Computed values

Compound  Case  Functional  Remark  Reaction barrier with respect to the adsorbed reactant [eV]  Transition-state energy relative to the separated reactants [eV]  Reverse activation barrier relative to the adsorbed products [eV]  E_a,overall (largest rise from any state to a later one, incl. desorption) [eV]
α-cristobalite SiO2(101) with 4.9 F atoms per nm²  ligand transfer F* + GaCl3 → Cl* + GaFCl2, which hands Cl to a top Si atom (originally bonded to 3 O and 1 F), periodic surface cell, 1.63 nm² in area  ωB97M-V//r2SCAN+rVV10 with a CCSD(T) cluster correction  r2SCAN+rVV10 missed its lab check on barriers; a higher saddle may lie on the way  1.35  0.89  0.57  1.39